Computed values

At the HSE06+D3(BJ) level, C34H26 (P-1) (at p = 0.5 GPa) shows a theoretical smallest direct gap of 2.602 eV. At the DFT-HSE06 level, Mo1 Se4 Te2 W2 (P3m1) shows a theoretical smallest direct gap of 1.251 eV.